We ran r2SCAN+rVV10 on a free-standing (001) film of 6 cation layers cut from polar orthorhombic (Pca21) HfO2 (polar axis c, with 1 × (F⁻ added on the positive face and O replaced by F on the negative face) per 26 Å² cell) (remark: not checked against measurements) and found that its layer-averaged bond length for cation layer 1 (layer 1 at the positive polar face) is 2.059 Å, its layer-averaged bond length for cation layer 2 (layer 1 at the positive polar face) is 2.139 Å, its layer-averaged bond length for cation layer 3 (layer 1 at the positive polar face) is 2.132 Å, its layer-averaged bond length for cation layer 4 (layer 1 at the positive polar face) is 2.132 Å, its layer-averaged bond length for cation layer 5 (layer 1 at the positive polar face) is 2.133 Å and its layer-averaged bond length for cation layer 6 (layer 1 at the positive polar face) is 2.086 Å.
We ran r2SCAN+rVV10 on an m-ZrO2 (011) slab in vacuum (P21/c, 8 cation layers) (at -3% biaxial strain, bare) (remark: not checked against measurements) and found that its mean bond length in cation plane 1 from each surface, averaged over both sides is 2.064 Å, its mean bond length in cation plane 2 from each surface, averaged over both sides is 2.113 Å, its mean bond length in cation plane 3 from each surface, averaged over both sides is 2.131 Å and its mean bond length in cation plane 4 from each surface, averaged over both sides is 2.127 Å.